Formula	Space group	Theory	Electronic DOS in a window of about ±0.2 eV centered on the Fermi energy [states/eV per atom]
La3Mg2Ga	P-3m1	mBEEF	0.933